Computed values

r2SCAN gives the (010) surface of AlCuSeTe [Cc, no. 9] (4.1-Å-thick slab) an electron affinity (EA) of 3.3 eV.
r2SCAN predicts that the (100) surface of RhCs4O4 [I4/m, no. 87] (17.2-Å-thick slab) (remark: not the ground state) has an electron affinity (EA) of 1.0 eV.
r2SCAN gives the (100) surface of Sr2HfTe4 [Pbam] (8.2 Å film) an electron affinity (EA) of 3.4 eV.
N12 predicts that the (001) surface of pyrite-type GeN2 [Pa-3] (7.0 Å film) has an electron affinity (EA) of 3.6 eV.